First-principles data

Q: What does r2SCAN give for W3GeSi5 in No. 42?
A: The lattice parameter along the a axis is 4.571 Å, the cell parameter along the b axis is 13.71 Å and the unit cell dimension c is 7.863 Å.

Q: What does HSE06 give for the (100) Ca4BiTe2I surface in No. 139 (9.5 Å film)?
A: The calculated direct gap Eg,dir is 1.824 eV.

Task: estimate the HSEsol result for a neutral yttrium vacancy defect (v_{Y}) in YZrN2 in No. 123 (32-atom cell).
Answer: D(E) averaged from about 0.4 eV below to about 0.4 eV above EF 0.149 states/eV per atom

Q: What does MACE-MPA-0 (machine-learned potential) give for a neutral Y interstitial in La2Y2O in P4/mmm (30-atom cell, from the pure elements)?
A: The formation enthalpy is 3.68 eV.

Q: What does r2SCAN+rVV10 give for the (11-20) surface of Ba2IrNiZn6 in R-3m (13.2 Å film)?
A: The vacuum work function is 3.27 eV.

Q: What does HSE06 give for Pt5NiGeSi2 in No. 8?
A: The D(E) averaged from about 0.4 eV below to about 0.4 eV above EF is 0.167 states/eV per atom.

Task: estimate the HSE06 result for the (010) BaNiF4 surface in No. 36 (14.4 Å film).
Answer: maximum atom-resolved spin moment 1.799 Bohr magnetons

Q: What does rMS-RPBEl give for Se substituting for S (next to 3 Al and 1 Zn) in ZnAl5S8 in F-43m (1 in 32) (remark: doubtful)?
A: The D(E) averaged from about 0.4 eV below to about 0.4 eV above EF is 0.159 states/eV per atom.

Q: What does HSEsol give for Rb3O4F in No. 139?
A: The calculated band gap is 0.00 eV.

Q: What does HSE06 give for Pd substituting for Rh in LiZrRhSn in F-43m (1 in 8)?
A: The calculated max. energy gap near EF is 1.581 eV and the calculated HOMO-LUMO gap is 0.000 eV.

Task: estimate the PBEsol result for Sc2Ga3AlN6 in No. 65 (remark: doubtful).
Answer: mean electronic dielectric constant ε∞ 9.073 and n_avg (long-wavelength limit, mean over directions) 3.012

Task: estimate the SevenNet-0 (machine-learned potential) result for a neutral titanium antisite on the molybdenum site (Ti_{Mo}) (site 3 of 3) in TiMo3Se8 in No. 25 (48-atom cell, from the pure elements) (remark: doubtful: it includes the strain energy of another functional's geometry).
Answer: formation enthalpy -0.82 eV